a search for surface states (r²SCAN) predicts that chalcopyrite magnesium silicon arsenide (I-42d) (remark: may differ on a face or cut of like energy) has a theoretical band gap of the surface at the semilocal level of 1.09 eV.
r²SCAN+rVV10 gives the lanthanum gallium telluride La4GaTe3 (P2/c) a bulk modulus B0 of 55 GPa.
DFT-r2SCAN predicts that Sc4O4N (R-3m) has a crystal density of 4.24 g/cm3, a formation energy with respect to competing phases of 103 meV/atom, an E_coh of 6.86 eV/atom and a N(EF) of 0.14 per eV per atom.
r²SCAN+rVV10 gives KB5C (P3_1) a bulk modulus B0 of 158 GPa.